DFT-PBEsol predicts that Mg2La (P63/mmc) has an E_f of 0.01 eV per atom.